Calculations on substitutional Al on the Mg site next to a missing Mg atom in MgO (in its lowest form at each charge) with DD-r2SCAN (remark: not checked against measurements) yield a lowest diagonal component of the elastic dipole tensor in its principal axes, for charge state -1 and a Fermi level at the valence band edge (positive if it swells the crystal) of -4.2 eV, an intermediate principal double-force moment of the defect (elastic dipole, positive = expansive), charge -1, Fermi level at the top of the valence band of -1.8 eV and a P1 in the -1 charge state for EF = Ev (elastic dipole principal values ordered P1 ≥ P2 ≥ P3, positive for dilatation of the crystal) of -1.4 eV.

Calculations on the etch step (*Si)3Si(OH) + HF(g) + HF(g) → (*Si)3SiF + HF(g) + H2O(g) (HF replacing OH, with a second HF as the proton's relay) on OH-functionalized silicon (111) with a single Si-OH bond at each outermost atom (1.15 nm² cell) with HSE06-D3(BJ)//r2SCAN+rVV10 (remark: not checked against measurements) yield an energy of co-adsorption of both molecules prior to reaction (exothermic negative) of -1.53 eV, a reaction energy from separated reactants to separated products of -0.27 eV, a relative energy of the adsorbed product state (separated reactants = 0) of -1.56 eV and an E(both gaseous products desorbed) − E(both adsorbed) of 1.30 eV.